## SnGeO$_4$ in I$\bar{4}$m2
DFT (r2SCAN) results
electron band mass: 0.25 m₀